compound  symmetry  case  theory  remark  E$_{vac}$ − E$_F$ [eV]
VTlF$_2$  -  (11-20) film, about 10 Å thick, orientation given in the ordered crystal's axes, with aluminum in place of the outermost thallium  HSE06 hybrid DFT  -  3.07
HfFePtAl(110) slab  F$\bar{4}$3m  film 8.7 angstroms in thickness  mBEEF  -  4.52
LaYIrGa  -  (010) film, about 10 Å thick, orientation given in the ordered crystal's axes, with indium in place of the outermost gallium  DFT (PBEsol)  -  3.04
TaMoSe4  -  neutral Mo-on-Ta antisite in a sheet, 36-atom cell  MS0  -  5.57
AgAl(100) slab  P4/mmm  film 12.8 angstroms in thickness  DFT (PBEsol)  -  4.20
Pu$_2$Pt(001) slab  Pnma  film 18.4 angstroms in thickness  DFT (PBEsol)  -  3.10
Ta$_2$W$_3$Mo$_4$(11$\bar{2}$0) slab  P$\bar{3}$m1  film 6.7 angstroms in thickness  SG4  -  4.67
Sc$_3$CoIn$_3$Ge$_2$(10$\bar{1}$0) slab  P$\bar{6}$2m  film 6.1 angstroms in thickness  HSE06 hybrid DFT  -  3.88
PdAuIn$_2$  -  (110) film, thickness of about 12 Å, with substitution of the outermost In by Sb  r2SCAN meta-GGA  -  4.26
HfFeRhAl  -  (110) film, thickness of about 9 Å, with substitution of the outermost Al by Tl  MS-B86bl  doubtful  4.09
Hf$_4$CoBi$_2$(101) slab  I4/mcm  film 11.5 angstroms in thickness  vdW-DF3-opt2  -  3.83
lanthanum diselenide(100) slab  Immm  film 6.4 angstroms in thickness  SCAN  doubtful  4.21
Hf$_2$Zr$_7$(10$\bar{1}$0) slab  P$\bar{6}$2m  film 14.9 angstroms in thickness  r2SCAN meta-GGA  -  4.21
Sc$_4$Ru$_3$Fe(100) slab  I4/mmm  film 8.9 angstroms in thickness  r2SCAN meta-GGA  -  4.04
Mg2Rh2Si  P4/mbm  (100) surface, 9.1 Å film  r2SCAN meta-GGA  -  3.63
Ti$_5$MoMn$_6$  -  (001) film, ≈12-Å-thick layer, film plane {110} in the underlying cubic frame, outermost Ti exchanged for Zr  DFT (PBEsol)  -  4.13